{"compound": "Si4GeC3", "space_group": "P-43m", "system": "neutral Si-on-C antisite, 32-atom cell", "method": "r2SCAN", "average outward breathing displacement of the defect's nearest neighbours [Å]": 0.303, "maximum host-atom displacement [Å]": 0.311}
{"compound": "InAs", "system": "neutral V_{As}, 32-atom supercell", "method": "PBEsol", "average outward breathing displacement of the defect's nearest neighbours [Å]": -0.311, "maximum host-atom displacement [Å]": 0.311}